At the PET-MAD-S 1.6 (machine-learned potential) level, C2SiTa2V (space group I4mm) shows a heat of formation of -0.4 eV atom⁻¹. At the WC level, Ta2ZrC3 (space group P4/nmm) shows a heat of formation of -0.8 eV atom⁻¹.